Relaxed structures from a DFT study of an Al vacancy near the interface of SiO2 on the polar faces of Al0.25Ga0.75N

They can include metastable forms and reference structures, such as a clean host or a free molecule. Learned potentials proposed many of the starting structures, and made any amorphous part.

A periodic cell (Al19Ga59H6N75O73Si33, charge +3), relaxed in r2SCAN:
265
Lattice="11.4786 0 0 -0.4415 11.4701 0 0.8757 -0.6175 24.9292" pbc="T T T"
O 2.794 5.499 0.429
N 2.306 8.837 0.377
N 8.535 7.295 0.546
N 4.589 11.143 0.524
N 9.348 4.228 0.63
N 0.043 6.524 0.629
N 5.587 8.341 0.603
N 1.88 0.465 0.812
N 7.154 2.087 0.792
N 0.936 3.392 0.799
N 10.762 9.66 0.818
N 7.82 10.493 0.823
N 10.349 1.202 0.878
N 4.095 2.759 0.88
N 5.356 5.396 1.146
Ga 1.84 7.092 1.157
Ga 4.135 9.358 1.196
Al 1.078 10.116 1.247
Ga 6.75 0.177 1.289
Ga 3.739 0.88 1.287
Ga 11.147 4.751 1.303
Ga 10.308 7.858 1.325
Al 0.561 1.662 1.443
Ga 8.983 2.442 1.386
Ga 2.657 3.874 1.435
Ga 8.277 5.602 1.375
Ga 7.232 8.699 1.351
Ga 5.813 3.28 1.494
Al 9.494 10.95 1.451
N 4.825 6.21 1.987
N 1.98 7.043 3.144
N 6.777 0.152 3.246
N 3.733 0.917 3.248
N 11.183 4.745 3.236
N 8.072 5.512 3.244
N 10.293 7.791 3.244
N 4.115 9.277 3.195
N 1.119 10.03 3.158
N 0.636 1.689 3.293
N 8.979 2.459 3.313
N 2.814 4.049 3.314
N 5.109 6.211 3.302
N 7.19 8.559 3.277
N 9.465 10.857 3.307
N 5.92 3.262 3.369
Ga 1.963 0.373 3.879
Ga 10.338 1.178 3.947
Al 3.181 5.788 3.918
Ga 0.171 6.529 3.885
Al 5.453 8.131 3.886
Al 2.394 8.806 3.853
Ga 10.811 9.583 3.896
Ga 7.678 10.365 3.936
Ga 4.58 11.085 3.912
Ga 7.223 1.906 3.962
Ga 4.127 2.693 3.96
Ga 1.023 3.469 3.956
Ga 9.442 4.229 3.951
Al 6.424 4.948 3.984
Ga 8.534 7.324 3.955
N 1.955 0.385 5.806
N 6.357 5.012 5.826
N 3.252 5.802 5.779
N 0.21 6.493 5.83
N 5.434 8.065 5.763
N 2.417 8.774 5.771
N 10.796 9.565 5.817
N 10.335 1.165 5.86
N 7.205 1.887 5.881
N 4.132 2.698 5.87
N 1.012 3.491 5.863
N 9.465 4.26 5.865
N 8.546 7.293 5.867
N 7.639 10.365 5.871
N 4.614 11.054 5.861
Al 1.945 7.033 6.435
Al 6.777 0.135 6.5
Ga 3.713 0.881 6.493
Ga 0.636 1.662 6.495
Ga 8.995 2.438 6.483
Ga 5.915 3.22 6.521
Ga 2.797 4 6.477
Al 11.207 4.743 6.478
Ga 5.032 6.292 6.525
Ga 10.335 7.796 6.49
Ga 7.194 8.561 6.526
Al 4.15 9.299 6.455
Ga 1.081 10.076 6.475
Ga 9.451 10.831 6.476
Ga 8.112 5.51 6.559
N 11.205 4.709 8.345
N 1.951 6.997 8.313
N 6.778 0.148 8.381
N 3.692 0.926 8.428
N 0.674 1.616 8.42
N 8.996 2.423 8.384
N 5.885 3.263 8.448
N 2.832 3.96 8.391
N 10.308 7.809 8.418
N 4.197 9.268 8.354
N 1.093 10.133 8.422
N 9.464 10.805 8.392
N 8.06 5.48 8.482
N 5.08 6.281 8.492
N 7.155 8.519 8.467
Ga 2.401 8.792 8.939
Ga 10.332 1.139 9.002
Al 4.135 2.712 8.964
Ga 0.148 6.501 8.98
Ga 7.682 10.325 9.024
Ga 4.578 11.079 9.048
Al 1.983 0.406 9.077
Ga 7.229 1.943 9.053
Ga 1.051 3.429 9.064
Ga 9.443 4.201 9.053
Ga 3.29 5.726 9.059
Ga 8.544 7.279 9.13
Ga 10.806 9.578 9.11
Al 6.342 4.986 9.158
Al 5.44 8.047 9.167
N 4.107 2.762 10.79
N 10.325 1.149 10.894
N 0.181 6.517 10.895
N 2.383 8.714 10.857
N 7.719 10.321 10.927
N 2.021 0.421 11.015
N 7.275 1.945 10.99
N 1.014 3.342 10.996
N 9.456 4.133 10.952
N 3.225 5.755 11.029
N 4.55 11.052 11.021
N 6.339 4.961 11.103
N 8.564 7.269 11.056
N 5.363 8.104 11.145
N 10.854 9.608 11.096
Al 1.9 6.988 11.241
Ga 6.813 0.138 11.535
Ga 3.835 1.039 11.553
Al 0.576 1.568 11.585
Al 9.043 2.396 11.582
Ga 5.84 3.112 11.598
Ga 11.219 4.7 11.56
Ga 1.208 10.082 11.616
Ga 9.457 10.86 11.577
Ga 2.771 3.923 11.671
Ga 8.182 5.437 11.693
Ga 7.24 8.564 11.688
Al 3.964 9.362 11.671
Ga 5.001 6.24 11.823
Ga 10.352 7.771 11.777
O 5.078 1.959 13.025
O 2.664 9.747 13.11
O 11.737 0.971 13.195
H 2.82 3.814 13.186
O 6.957 -0.069 13.298
O 9.325 2.141 13.269
O 11.393 5.151 13.3
H 10.555 7.875 13.292
O 8.697 5.275 13.408
O 7.567 8.912 13.449
O 5.023 6.021 13.64
O 9.115 11.042 13.71
Si 10.317 1.09 13.973
Si 7.533 10.406 14.03
Si 10.083 5.231 14.229
Si 5.196 2.241 14.647
O 3.294 7.671 14.601
Si 3 9.249 14.679
O 6.371 3.381 14.793
O 4.393 10.019 14.889
Si 4.16 6.335 14.969
O 3.709 2.675 15.113
O 10.134 3.977 15.245
O 3.012 5.208 15.232
O 10.095 6.525 15.242
O 10.627 1.436 15.517
O 6.955 10.461 15.548
O 5.603 0.983 15.561
O 1.139 3.234 15.683
Si 2.682 3.723 15.791
O 1.85 9.481 15.797
Si 5.4 10.882 15.817
Si 11.06 2.936 16.03
O 7.754 5.525 15.953
Si 7.111 4.014 16.102
Si 8.935 6.611 16.346
O 5.052 6.547 16.355
O 8.57 8.195 16.574
O 10.855 9.585 16.655
O 8.117 2.941 16.78
Si 0.913 9.302 17.123
O 5.918 4.224 17.186
O 4.955 10.488 17.31
O 2.993 3.739 17.358
Si 9.414 9.327 17.376
O 10.614 3.03 17.602
Si 5.584 5.727 17.689
O 8.558 10.678 17.681
O 9.453 6.141 17.822
O 1.005 7.834 17.865
Si 9.063 2.904 18.103
O 1.395 10.406 18.225
O 6.905 6.214 18.573
Si 3.113 4.57 18.707
O 4.364 5.602 18.742
Si 4.913 10.961 18.839
O 8.887 1.532 18.925
O 9.824 8.834 18.882
Si 8.427 -0.005 18.997
O 4.41 0.818 18.978
O 1.796 5.477 18.951
Si 8.415 5.705 18.981
O 8.563 4.09 19.125
O 6.846 -0.057 19.224
Si 1.368 7.005 19.224
Si 1.641 -0.463 19.718
O 4.429 9.666 19.71
O 1.986 1.113 19.807
O 3.341 3.375 19.77
Si 3.466 1.775 19.896
O 2.57 7.783 19.963
Si 9.905 9.786 20.198
O 11.166 10.777 20.21
O 11.6 6.827 20.3
O 8.609 10.725 20.313
O 8.927 6.345 20.411
Si 3.265 9.064 20.656
O 2.159 10.248 20.793
Si 10.21 7.093 21.032
O 10.011 8.655 21.347
O 4.136 1.712 21.368
O 5.081 10.908 22.02
O 3.639 8.541 22.184
Si 5.117 0.939 22.325
O 6.548 1.678 22.596
O 10.271 6.517 22.71
Ga 7.165 3.279 22.927
O 6.16 8.548 22.905
O 1.614 7.264 23.16
O 8.73 4.005 23.317
O 11.524 4.229 23.26
O 1.585 0.921 23.442
O 10.193 1.905 23.358
Ga 5.976 10.252 23.436
O 7.55 6.273 23.48
Si 2.704 8.396 23.489
O 10.316 10.419 23.514
O 8.112 -0.533 23.55
O 5.619 3.856 23.647
Ga 12.052 5.908 23.629
O 8.762 8.426 23.585
O 2.049 9.892 23.618
O 4.167 0.727 23.688
Ga 11.332 0.612 23.826
Si 10.204 3.438 23.752
O 4.999 6.389 23.822
Si 9.027 6.877 23.755
Si 6.335 7.34 23.883
Si 2.754 -0.016 23.979
Si 8.857 9.974 23.982
Si 5.132 5.011 24.604
H 8.04 1.362 24.701
H 1.861 2.731 24.705
H 11.547 9.126 24.727
H 4.979 2.15 24.792

A periodic cell (Al19Ga59H6N75O73Si33, charge +3), relaxed in r2SCAN:
265
Lattice="11.4786 0 0 -0.4415 11.4701 0 0.8757 -0.6175 24.9292" pbc="T T T"
O 2.762 5.393 0.269
N 5.597 8.351 0.392
N 2.303 8.808 0.352
N 8.512 7.252 0.505
N 4.585 11.111 0.489
N 9.348 4.209 0.625
N 0.05 6.509 0.63
N 1.844 0.416 0.813
N 7.152 2.049 0.763
N 0.913 3.36 0.804
N 10.739 9.622 0.825
N 7.806 10.443 0.817
N 10.325 1.17 0.885
N 4.038 2.698 0.852
Ga 4.143 9.31 1.149
Ga 1.847 7.066 1.186
Ga 6.74 0.143 1.277
Ga 3.71 0.825 1.271
Ga 11.147 4.732 1.314
Ga 10.291 7.825 1.324
Ga 7.201 8.646 1.302
Al 1.057 10.074 1.254
Al 0.54 1.631 1.45
Ga 8.971 2.422 1.388
Ga 5.767 3.217 1.409
Ga 2.641 3.852 1.418
Ga 8.296 5.583 1.395
N 4.487 6.634 1.417
Al 9.475 10.914 1.459
N 5.168 5.924 2.18
N 6.762 0.137 3.23
N 3.718 0.893 3.23
N 11.163 4.723 3.241
N 1.956 7.009 3.161
N 10.266 7.762 3.24
N 7.154 8.53 3.235
N 4.117 9.256 3.163
N 1.107 9.997 3.159
N 0.619 1.663 3.296
N 8.964 2.441 3.31
N 5.903 3.267 3.299
N 2.795 4.037 3.299
N 8.045 5.489 3.252
N 9.448 10.83 3.308
N 5.043 6.234 3.55
Al 2.394 8.777 3.847
Ga 1.951 0.348 3.875
Ga 10.318 1.154 3.947
Ga 7.197 1.902 3.938
Ga 4.117 2.681 3.933
Ga 0.154 6.506 3.895
Al 5.434 8.096 3.922
Ga 10.795 9.553 3.895
Ga 7.654 10.336 3.918
Ga 4.566 11.058 3.896
Ga 1.013 3.448 3.953
Ga 9.42 4.211 3.957
Al 6.372 4.95 4.012
Al 3.194 5.766 3.957
Ga 8.501 7.304 3.95
N 1.943 0.361 5.802
N 4.124 2.679 5.849
N 3.221 5.772 5.82
N 0.191 6.472 5.837
N 5.423 8.059 5.799
N 2.41 8.749 5.768
N 10.783 9.54 5.814
N 4.6 11.032 5.85
N 10.319 1.142 5.858
N 7.188 1.865 5.861
N 1 3.466 5.861
N 9.455 4.237 5.869
N 6.357 4.968 5.86
N 8.524 7.272 5.864
N 7.623 10.339 5.856
Al 1.929 7.01 6.447
Al 6.764 0.112 6.487
Ga 3.703 0.863 6.482
Ga 0.621 1.639 6.49
Ga 8.977 2.415 6.478
Ga 5.903 3.19 6.53
Ga 2.784 3.972 6.484
Al 11.197 4.718 6.48
Ga 5.02 6.264 6.53
Ga 10.315 7.772 6.489
Ga 7.179 8.543 6.538
Al 4.138 9.283 6.466
Ga 1.07 10.051 6.468
Ga 9.434 10.807 6.468
Ga 8.101 5.484 6.568
N 11.196 4.684 8.347
N 1.937 6.977 8.324
N 6.769 0.126 8.371
N 3.683 0.906 8.421
N 0.662 1.592 8.415
N 8.983 2.401 8.379
N 2.822 3.931 8.399
N 10.293 7.787 8.417
N 4.184 9.251 8.364
N 1.081 10.111 8.416
N 9.449 10.783 8.386
N 5.873 3.234 8.457
N 8.054 5.459 8.491
N 5.07 6.258 8.502
N 7.147 8.499 8.477
Ga 2.388 8.772 8.94
Ga 10.32 1.116 8.997
Al 4.125 2.687 8.972
Ga 0.133 6.479 8.979
Ga 7.67 10.305 9.027
Ga 4.57 11.061 9.046
Al 1.972 0.383 9.067
Ga 7.219 1.917 9.056
Ga 1.042 3.403 9.065
Ga 9.433 4.176 9.055
Ga 3.28 5.702 9.06
Ga 8.532 7.258 9.137
Ga 10.792 9.557 9.103
Al 6.334 4.962 9.161
Al 5.429 8.025 9.17
N 4.1 2.737 10.799
N 10.317 1.126 10.889
N 0.169 6.496 10.892
N 2.372 8.692 10.857
N 7.71 10.301 10.933
N 2.014 0.397 11.007
N 7.271 1.921 10.992
N 1.008 3.316 10.998
N 9.45 4.109 10.954
N 3.217 5.731 11.035
N 4.546 11.031 11.022
N 6.335 4.937 11.107
N 8.555 7.249 11.064
N 5.356 8.083 11.149
N 10.844 9.587 11.09
Al 1.888 6.963 11.235
Ga 6.806 0.118 11.545
Ga 3.827 1.013 11.547
Al 0.569 1.542 11.58
Al 9.039 2.372 11.585
Ga 5.836 3.09 11.603
Ga 11.214 4.678 11.555
Ga 1.197 10.06 11.601
Ga 9.45 10.84 11.575
Ga 2.763 3.9 11.68
Ga 8.178 5.415 11.696
Ga 7.232 8.544 11.696
Al 3.957 9.339 11.666
Ga 4.996 6.217 11.824
Ga 10.344 7.751 11.776
O 5.093 1.95 13.036
O 2.687 9.721 13.102
O 11.733 0.932 13.186
H 2.811 3.79 13.196
O 6.955 -0.083 13.31
O 9.331 2.119 13.271
O 11.413 5.138 13.291
H 10.556 7.863 13.289
O 8.717 5.262 13.406
O 7.553 8.896 13.458
O 5.043 5.994 13.641
O 9.108 11.021 13.729
Si 10.32 1.066 13.976
Si 7.524 10.389 14.045
Si 10.106 5.219 14.221
O 3.341 7.665 14.615
Si 5.226 2.235 14.655
Si 3.019 9.237 14.669
O 6.411 3.365 14.799
O 4.39 10.033 14.906
Si 4.199 6.324 14.978
O 3.747 2.68 15.132
O 10.164 3.964 15.235
O 10.122 6.514 15.233
O 3.043 5.209 15.259
O 10.656 1.426 15.512
O 5.628 0.984 15.582
O 6.946 10.441 15.566
O 1.176 3.225 15.678
Si 2.714 3.72 15.807
O 1.846 9.462 15.761
Si 5.397 10.881 15.841
Si 11.096 2.927 16.018
O 7.791 5.501 15.958
Si 7.152 3.989 16.109
Si 8.964 6.596 16.338
O 5.105 6.532 16.355
O 8.575 8.175 16.561
O 10.861 9.549 16.631
O 8.16 2.919 16.788
Si 0.923 9.289 17.09
O 5.961 4.205 17.197
O 4.922 10.504 17.335
O 3.013 3.733 17.38
Si 9.423 9.307 17.358
O 10.666 3.033 17.593
Si 5.64 5.714 17.689
O 8.589 10.671 17.66
O 9.502 6.136 17.811
O 1.051 7.839 17.856
Si 9.122 2.896 18.102
O 1.395 10.412 18.174
O 6.96 6.202 18.576
Si 3.161 4.583 18.716
O 4.422 5.6 18.745
Si 5.372 -0.437 18.85
O 8.977 1.52 18.926
O 9.828 8.811 18.866
Si 8.461 0.001 18.97
O 4.44 0.894 19.001
O 1.86 5.51 18.962
Si 8.474 5.695 18.976
O 8.623 4.084 19.12
O 6.877 0.017 19.154
Si 1.429 7.036 19.221
Si 1.606 -0.429 19.646
O 1.939 1.152 19.667
O 3.369 3.403 19.802
O 4.464 9.783 19.799
Si 3.412 1.795 19.878
O 2.626 7.837 19.96
O 11.134 10.805 20.14
Si 9.9 9.778 20.17
O 11.666 6.859 20.296
O 8.586 10.691 20.292
O 8.998 6.341 20.401
Si 3.254 9.148 20.653
O 2.117 10.305 20.747
Si 10.273 7.104 21.019
O 10.051 8.664 21.332
O 3.888 1.617 21.412
O 5.871 -0.171 22.001
O 3.628 8.709 22.212
Si 5.019 1.103 22.374
O 10.354 6.529 22.699
O 5.981 2.356 22.835
O 6.133 8.595 22.755
O 1.721 7.175 23.091
Ga 7.208 3.536 23.205
O 8.873 4.082 23.212
O 11.614 4.187 23.277
O 7.605 6.284 23.263
O 1.557 0.904 23.449
O 10.186 1.897 23.365
Ga 5.987 10.291 23.386
Si 2.68 8.395 23.486
O 10.326 10.387 23.521
O 8.142 -0.534 23.559
Ga 0.638 5.878 23.625
O 5.118 6.218 23.564
O 8.764 8.404 23.558
O 1.905 9.832 23.639
O 4.132 0.562 23.674
Si 10.27 3.431 23.747
Si 9.065 6.852 23.698
Si 6.364 7.333 23.658
Ga 11.306 0.59 23.84
Si 2.682 -0.083 23.984
Si 8.865 9.945 23.983
H 8.078 1.297 24.676
H 1.833 2.71 24.711
H 11.53 9.104 24.736
H 4.94 2.114 24.766
O 6.405 4.136 24.789
Si 5.169 5.231 24.815

A periodic cell (Al19Ga59H6N75O73Si33, charge +2, net moment 1 μB), relaxed in r2SCAN:
265
Lattice="11.4786 0 0 -0.4415 11.4701 0 0.8757 -0.6175 24.9292" pbc="T T T"
N 2.341 8.802 0.369
N 8.54 7.154 0.466
N 9.451 4.12 0.645
N 3.184 5.567 0.617
N 0.2 6.393 0.637
N 5.489 8.078 0.611
N 4.619 11.109 0.589
O 6.455 4.769 0.675
N 1.896 0.394 0.825
N 7.255 1.873 0.814
N 1.036 3.309 0.832
N 10.803 9.538 0.806
N 7.813 10.301 0.801
N 10.368 1.082 0.892
N 4.181 2.674 1
Ga 1.988 6.969 1.18
Ga 10.364 7.684 1.186
Ga 4.146 9.281 1.16
Ga 6.824 0.053 1.341
Ga 11.212 4.659 1.306
Ga 8.17 5.411 1.266
Ga 7.202 8.494 1.272
Al 1.101 10.026 1.253
Ga 3.743 0.829 1.351
Al 0.579 1.597 1.446
Ga 9.044 2.36 1.385
Ga 2.779 3.929 1.436
Al 9.508 10.81 1.409
Ga 5.958 3.128 1.462
N 4.497 5.815 2.867
N 8.163 5.421 3.209
N 1.919 7.01 3.201
N 10.295 7.714 3.166
N 7.242 8.515 3.233
N 4.129 9.222 3.195
N 1.141 9.962 3.168
N 6.8 0.068 3.281
N 3.738 0.847 3.294
N 0.619 1.573 3.302
N 9.001 2.377 3.327
N 11.218 4.657 3.256
N 5.479 6.338 3.286
N 9.484 10.768 3.28
N 5.955 3.201 3.363
N 2.736 3.882 3.363
Ga 10.822 9.483 3.846
Ga 1.962 0.294 3.887
Ga 10.336 1.076 3.933
Ga 4.142 2.645 3.949
Ga 9.485 4.156 3.925
Al 2.903 5.623 3.934
Ga 0.125 6.472 3.858
Ga 8.561 7.234 3.885
Al 5.539 8.211 3.899
Al 2.405 8.735 3.864
Ga 7.725 10.287 3.914
Ga 4.586 11.028 3.919
Ga 7.247 1.833 3.961
Ga 0.989 3.333 3.96
Al 6.591 4.823 3.974
N 1.958 0.321 5.82
N 6.366 4.954 5.802
N 3.233 5.732 5.764
N 0.204 6.428 5.826
N 8.552 7.23 5.829
N 5.443 8.024 5.761
N 2.426 8.718 5.787
N 10.802 9.493 5.791
N 10.335 1.089 5.858
N 7.212 1.824 5.886
N 4.145 2.637 5.873
N 1.002 3.411 5.88
N 9.467 4.192 5.861
N 7.649 10.296 5.862
N 4.622 10.994 5.872
Al 1.936 6.979 6.425
Al 6.789 0.07 6.489
Ga 3.718 0.823 6.485
Ga 0.63 1.59 6.495
Ga 9.005 2.374 6.468
Ga 5.919 3.158 6.508
Ga 2.792 3.921 6.467
Al 11.206 4.677 6.466
Ga 8.128 5.457 6.538
Ga 5.026 6.232 6.474
Ga 10.334 7.732 6.465
Ga 7.217 8.496 6.51
Al 4.151 9.246 6.457
Ga 1.079 10.012 6.463
Ga 9.46 10.758 6.46
N 11.204 4.653 8.34
N 1.949 6.944 8.307
N 6.782 0.092 8.375
N 3.693 0.872 8.427
N 0.67 1.557 8.424
N 8.998 2.367 8.376
N 5.886 3.212 8.44
N 2.829 3.902 8.386
N 10.304 7.756 8.402
N 4.197 9.216 8.356
N 1.091 10.077 8.418
N 9.464 10.747 8.384
N 8.059 5.429 8.468
N 5.077 6.228 8.458
N 7.159 8.464 8.455
Ga 2.4 8.74 8.928
Ga 10.329 1.081 8.991
Ga 7.231 1.89 9.037
Al 4.135 2.658 8.951
Ga 9.441 4.146 9.034
Ga 3.291 5.671 9.033
Ga 0.142 6.447 8.957
Ga 7.684 10.269 9.013
Ga 4.581 11.029 9.035
Al 1.981 0.351 9.066
Ga 1.048 3.372 9.053
Al 6.338 4.938 9.135
Ga 8.544 7.227 9.115
Al 5.441 7.992 9.144
Ga 10.804 9.523 9.095
N 4.104 2.712 10.779
N 10.318 1.101 10.887
N 9.45 4.087 10.936
N 0.175 6.473 10.873
N 2.38 8.667 10.854
N 7.716 10.274 10.921
N 2.015 0.375 11.009
N 7.271 1.9 10.978
N 1.009 3.293 10.991
N 3.222 5.707 11.007
N 8.56 7.227 11.045
N 4.549 11.008 11.012
N 6.329 4.92 11.089
N 5.363 8.062 11.125
N 10.851 9.564 11.085
Al 1.894 6.937 11.211
Ga 6.811 0.094 11.523
Ga 3.829 0.99 11.535
Ga 11.214 4.657 11.537
Al 0.568 1.519 11.577
Al 9.038 2.352 11.569
Ga 5.836 3.067 11.584
Ga 1.204 10.037 11.601
Ga 9.453 10.814 11.565
Ga 2.768 3.877 11.655
Ga 8.175 5.393 11.667
Ga 7.236 8.52 11.682
Al 3.964 9.319 11.652
Ga 4.99 6.205 11.801
Ga 10.352 7.726 11.757
O 5.08 1.937 13.024
O 2.675 9.739 13.096
O 11.72 0.92 13.187
H 2.826 3.784 13.172
O 6.938 -0.101 13.291
O 9.318 2.108 13.257
O 11.389 5.136 13.27
H 10.554 7.844 13.27
O 8.69 5.234 13.382
O 7.538 8.881 13.449
O 4.979 6.068 13.625
O 9.089 11.01 13.73
Si 10.302 1.056 13.969
Si 7.503 10.374 14.035
Si 10.08 5.224 14.197
Si 5.204 2.24 14.64
O 3.23 7.69 14.647
Si 2.968 9.275 14.68
O 6.373 3.389 14.765
O 4.36 10.031 14.93
Si 4.122 6.356 14.962
O 3.72 2.678 15.113
O 10.147 3.984 15.224
O 2.994 5.206 15.212
O 10.079 6.543 15.176
O 10.623 1.435 15.504
O 5.614 0.992 15.571
O 6.912 10.432 15.551
O 1.148 3.216 15.662
Si 2.684 3.721 15.782
O 1.808 9.582 15.767
O 7.737 5.565 15.895
Si 5.374 10.888 15.85
Si 11.064 2.936 16.008
Si 7.112 4.047 16.065
O 5.021 6.568 16.337
Si 8.922 6.656 16.281
O 8.578 8.249 16.505
O 10.818 9.706 16.62
O 8.126 2.983 16.742
O 5.912 4.249 17.144
Si 0.873 9.424 17.099
Si 9.381 9.396 17.335
O 2.991 3.753 17.35
O 4.918 10.534 17.361
O 10.625 3.052 17.577
O 8.488 10.724 17.647
Si 5.571 5.745 17.661
O 9.447 6.184 17.745
O 0.975 7.951 17.815
Si 9.069 2.952 18.073
O 1.356 10.535 18.204
O 6.895 6.257 18.508
Si 3.074 4.626 18.68
O 4.362 5.611 18.724
O 1.769 5.567 18.836
O 9.805 8.904 18.83
Si 5.323 -0.379 18.869
O 8.898 1.579 18.891
Si 8.415 5.763 18.918
Si 8.401 0.057 18.975
O 4.38 0.951 18.957
O 8.57 4.152 19.064
O 6.818 0.068 19.224
Si 1.346 7.091 19.154
Si 1.587 -0.403 19.731
O 3.234 3.458 19.784
O 2.626 7.833 19.822
Si 3.472 1.877 19.936
O 4.412 9.888 19.883
O 2.029 1.14 19.955
O 11.595 6.937 20.225
Si 9.868 9.834 20.163
O 11.087 10.887 20.153
O 8.912 6.456 20.3
O 8.551 10.748 20.276
Si 3.202 9.095 20.636
O 2.019 10.19 20.778
Si 10.203 7.131 21.01
O 4.33 1.893 21.326
O 9.997 8.711 21.305
O 3.598 8.562 22.134
O 10.192 6.475 22.545
Si 4.987 1.733 22.729
O 6.279 0.841 22.92
O 2.861 4.604 23.119
O 11.574 4.189 23.239
O 1.579 7.272 23.231
O 5.937 8.709 23.159
O 8.894 4.139 23.293
O 1.447 0.835 23.446
O 10.146 1.871 23.37
O 5.381 3.479 23.363
O 5.029 6.19 23.383
O 7.455 6.178 23.409
O 8.628 8.255 23.523
Si 2.698 8.381 23.487
O 7.816 10.82 23.456
Ga 1.296 5.493 23.608
O 2.118 9.91 23.585
O 10.366 10.238 23.589
Ga 6.041 10.534 23.59
O 3.922 0.972 23.694
Si 9.058 6.716 23.663
Ga 11.206 0.514 23.842
Si 10.283 3.414 23.76
Ga 7.167 4.29 23.751
Si 4.241 4.849 23.854
Si 6.172 7.289 23.858
Si 2.661 -0.008 24.008
Si 8.883 9.775 23.964
H 8.15 1.234 24.717
H 1.931 2.674 24.736
H 11.608 9.021 24.715
H 5.063 2.098 24.927
